- Fe₂Co₃Al [C2/m, no. 12]: HSE06 magnetic moment 1.91 μ_B/atom